{"compound": "gas-phase reaction Ni(MeCp)2 → Ni(MeCp) + MeCp", "method": "a collision-limit estimate on CCSD(T)//PBE0-D3(BJ)", "remark": "not checked against measurements", "log10 of an upper bound on the high-pressure rate constant in s⁻¹ at 200 °C": -21.4, "log10 of an upper bound on the high-pressure rate constant in s⁻¹ at 300 °C": -14.2, "log10 of an upper bound on the high-pressure rate constant in s⁻¹ at 400 °C": -9.1}
{"compound": "W_Ni at the Σ5 (310)[001] STGB of CsCl-type NiAl", "system": "one solute per 0.78 nm² of boundary area", "method": "r²SCAN", "remark": "not checked against measurements; the host has moments that may be an artifact", "Rice-Wang change in work of separation per solute atom, solute at its most stable site on either fracture surface (negative if embrittling) [eV]": 0.59, "W_sep(segregated) − W_sep(clean), solute at the lowest-energy site on either fracture surface [J m⁻²]": 0.12, "segregation energy at the free surface for the solute in its preferred site on either fracture surface, zero at a substitutional site in bulk NiAl (negative = segregates) [eV]": -0.86}
{"compound": "elementary step *SiClF2 → *SiF2 + *Cl on the Ni/Si-terminated (010) facet of NiSi in the cell setting with b < a < c", "method": "harmonic transition-state theory on optB88-vdW//rev-vdW-DF2", "remark": "the same calculation in rev-vdW-DF2 missed its lab check on barriers", "lg(k_fwd/s⁻¹) at 200 °C": 11.2, "lg(k_fwd/s⁻¹) at 300 °C": 11.5, "lg(k_fwd/s⁻¹) at 400 °C": 11.7, "log10 of the backward rate constant in site⁻¹ s⁻¹ at 300 °C and unit coverages": 7.9}
{"compound": "scandium-doped tetragonal ZrO2 (space group P42/nmc) with Sc on 6.25% of its cation sites and compensating vacancies on 1.56% of its O sites", "system": "on a (001) polar-phase template at 0% epitaxial strain, in its own energetically favored orientation, one Zr30Sc2O63 quasirandom configuration", "method": "r²SCAN", "remark": "not checked against measurements", "direction-averaged optical permittivity": 5.01}
{"compound": "elementary step PH3* + * → PH2* + H* on CoSi2(111) with Si termination", "method": "optB88-vdW//rev-vdW-DF2", "remark": "not checked against measurements", "ΔE_rxn (species adsorbed separately) [eV]": -0.11}
{"compound": "Ti-doped polar orthorhombic Hf0.5Zr0.5O2 (Pca2₁) with Ti on 12.5% of cation sites", "system": "stress-free, one Hf14Zr14Ti4O64 SQS, monodomain, 1 = long axis, 3 = polarization direction with fluorite as the nonpolar reference", "method": "r2SCAN+rVV10", "remark": "not checked against measurements", "stiffness coefficient C44 [GPa]": 86, "stiffness coefficient C55 [GPa]": 79, "stiffness coefficient C66 [GPa]": 124}
{"compound": "hydroxylated wurtzite ZnO(0001) surface with 5.6 OH per nm² in bridge sites", "system": "Cl atom (in AlCl2; bonded to Al, and to Zn of the surface) of the adsorbed product of the step O-H* + AlCl3 → O-AlCl2* + HCl, 0.92 nm⁻² coverage", "method": "PBEsol ΔSCF on r2SCAN+rVV10 geometries", "remark": "its lab check passed, but had no case like this; the slab has an unscreened polarization field; the slab's own field lowers the top's lines by roughly 0.2 eV against the substrate's; the product may have lower forms", "Cl 2p3/2 XPS binding energy referred to the vacuum level of the surface before adsorption and calibrated to a single measured peak [eV]": 202.64}
{"compound": "moly disilicide (MoSi2)", "space_group": "I4/mmm, No. 139", "system": "C11b-type, sheared along [100] on the (010) plane, remaining stresses relaxed to zero", "method": "GGA-PBEsol", "remark": "past the first instability in r2SCAN", "true shear stress at a shear strain of 17.5% [GPa]": 29.5, "true shear stress at a shear strain of 21% [GPa]": 32.5, "true shear stress at a shear strain of 24.5% [GPa]": 34.5, "true shear stress at a shear strain of 28% [GPa]": 35.3, "true shear stress at a shear strain of 31.5% [GPa]": 34.7, "true shear stress at a shear strain of 35% [GPa]": 7.74}
{"compound": "reaction Ir(acac)2* → Ir(acac)* + acac* on Si-terminated IrSi(011) (axes b < a < c)", "system": "acac: acetylacetonate", "method": "harmonic transition-state theory on RPBE//rev-vdW-DF2", "lg(k_fwd/s⁻¹) at 200 °C": 9.1, "lg(k_fwd/s⁻¹) at 300 °C": 9.8, "lg(k_fwd/s⁻¹) at 400 °C": 10.3, "log10 of the backward rate constant in site⁻¹ s⁻¹ at 300 °C and unit coverages": 11.3}
{"compound": "amorphous In-Ga-Zn-O (In:Ga:Zn = 1:1:2)", "system": "Zn atom (neighbours O at 1.91, 1.93, 2.02 and 2.32 Å; nearest metal Zn at 3.11 Å; 4.58 Å from the defect) at an O vacancy (charge +1; the missing O was bonded to 2 Ga and 1 Zn; nearest metals Ga at 1.6 Å, Ga at 2.0 Å, Zn at 2.3 Å, Zn at 3.5 Å and Ga at 3.6 Å)", "method": "r²SCAN", "remark": "not checked against measurements; a learned potential made the glass; the isotropic part lacks core polarization; this form is never the stable one in HSE06", "⁶⁷Zn isotropic hf coupling [MHz]": 8.5, "⁶⁷Zn hyperfine principal value (smallest in magnitude) [MHz]": 7.6, "intermediate-magnitude principal value of the ⁶⁷Zn hyperfine tensor [MHz]": 8.1, "⁶⁷Zn HFC tensor principal value of greatest magnitude [MHz]": 9.9}
{"compound": "amorphous In-Ga-Zn-O (In:Ga:Zn = 4:2:3)", "system": "Ga atom (neighbours O at 1.85, 1.85 and 1.89 Å; H at 1.60 Å; nearest metal Zn at 2.89 Å; 1.6 Å from the defect) at interstitial H (charge -1; as H on metal; nearest metals Ga at 1.6 Å, Zn at 2.0 Å, In at 2.7 Å, Zn at 3.0 Å and Zn at 3.3 Å)", "method": "r2SCAN ΔSCF", "remark": "not checked against measurements; a learned potential made the glass; usually not the lowest form at this charge; without the cell's charged background, about 0.2 eV higher per unit of positive charge", "Ga 2p core-level shift (CLS) from the mean Ga binding energy in the pristine film [eV]": -0.25}
{"compound": "amorphous HfO2 surface bearing 6.7 OH groups per nm²", "system": "reaction C2H5* → C2H4 + H* at a full inhibitor layer of iodoethane (bound by EtI → C2H5* + I*; 1.7 per nm²), 1.19 nm² supercell", "method": "transition-state theory on rev-vdW-DF2//r2SCAN+rVV10", "remark": "r2SCAN+rVV10 missed its lab check on layers' densities and losses; one patch of a glass that a learned potential made", "log₁₀ of the net reaction rate per surface site (s⁻¹) at 150 °C, side reactions ignored": -8.7, "log₁₀ of the net reaction rate per surface site (s⁻¹) at 250 °C, side reactions ignored": -4.6, "log₁₀ of the net reaction rate per surface site (s⁻¹) at 350 °C, side reactions ignored": -1.7, "log₁₀ of the net reaction rate per surface site (s⁻¹) at 450 °C, side reactions ignored": 0.3}